Simulation summary

Task: estimate the PBE+D4 result for the (11-20) facet of Li2Zn (R3m) (10.0 Å film).
Answer: surface energy 0.51 J/m2

Q: What does DFT (r2SCAN) give for the (010) surface of lautite (CuAsS) (Pnma) (5.7 Å film) (remark: doubtful: it includes the strain energy of another functional's geometry)?
A: The surface energy is 0.47 J/m2.